Simulation summary

Formula  Symmetry  Method  DOS at the Fermi level [per eV per atom]
Mg3Ni2Ge2  Pbcm  r2SCAN meta-GGA  0.28
orthorhombic calcium rhodium iridium boride CaRhIr₂B₂  Cmmm  r2SCAN meta-GGA  0.17
hexagonal Gd₁₀Si₈O₃  P6/mmm  r2SCAN meta-GGA  0.28
ScZrCoRu  F-43m  r2SCAN meta-GGA  0.32
cubic francium europium fluoride FrEuF₃  Pm3̄m  r2SCAN meta-GGA  0.23
orthorhombic calcium gallium germanide Ca₃GaGe₃  Imm2  r2SCAN meta-GGA  0.35
La4PdSi3  Pmm2  r2SCAN meta-GGA  0.62
tetragonal niobium cobalt silicide Nb₄CoSi  P4/mcc  r2SCAN meta-GGA  0.87
tetragonal intermetallic Pd₇Ga₂Sn  I4/mmm  r2SCAN meta-GGA  0.24
Sc10Ge3As3  P-62m  r2SCAN meta-GGA  0.63
tetragonal intermetallic Ca₅PdPt₂  I4/mcm  r2SCAN meta-GGA  0.37
tetragonal intermetallic HfPd₆Sn  P4/mmm  r2SCAN meta-GGA  0.19
orthorhombic iron cobalt boride FeCoB₂  Pmc2₁  r2SCAN meta-GGA  0.32
triclinic intermetallic SrAu₆Al₃  P1  r2SCAN meta-GGA  0.30
hexagonal intermetallic Re₆IrPd  P6̄m2  r2SCAN meta-GGA  0.51
monoclinic hafnium niobium telluride HfNbTe₄  C2/m  r2SCAN+rVV10  0.52
Zr7PS12  R-3  r2SCAN meta-GGA  0.28
orthorhombic cerium iron boride CeFe₃B₂  Cmmm  r2SCAN meta-GGA  0.60
tetragonal intermetallic Nb₂Pd  P4/nmm  r2SCAN meta-GGA  0.76
cubic intermetallic ScMgFe₄  F4̄3m  r2SCAN meta-GGA  0.66
orthorhombic intermetallic AgAu₅Zn₂  Pbam  r2SCAN meta-GGA  0.28
rhombohedral calcium bismuth oxide CaBi₃O₆  R3̄  r2SCAN meta-GGA  0.25
antiperovskite Ce₃InC  -  r2SCAN meta-GGA  0.96
In6Bi  R-3  r2SCAN meta-GGA  0.46
BaZnSi2  Pnma  r2SCAN meta-GGA  0.15
Ta2Se3S  P-6m2  r2SCAN+rVV10  0.43
orthorhombic calcium lanthanum ruthenium boride CaLaRu₆B₄  Pmmm  r2SCAN meta-GGA  0.67
cubic intermetallic Na₃AuIn₂  Fd3̄m  r2SCAN meta-GGA  0.45
Y5Cu2Sb  I4/mcm  r2SCAN meta-GGA  0.88
tetragonal strontium ruthenium oxide Sr₃Ru₄O₁₂  I4/mmm  r2SCAN meta-GGA  0.15
orthorhombic intermetallic BaZnSn₂  Cmcm  r2SCAN meta-GGA  0.25
cubic La₆CBi₂N  Fm3̄m  r2SCAN+rVV10  0.74